Formula & System & Functional & Remark & E$_{f}$ (q = -1) [eV] \\
\hline
F interstitial defect in a low-density amorphous InGaZnO$_{4}$ network (5.53 g cm⁻³) & site occupied as fluoride at defect charge -1, F sitting 1.97 and 2.38 Å from two Zn cations and 2.29 Å from one In, electron chemical potential at the CBM, ½F$_{2}$ reference state & HSE06 (relaxed in HSE06) & a learned potential made the glass; not checked against measurements; one site in one model; the glass itself moved as HSE06 relaxed it & -3.02 \\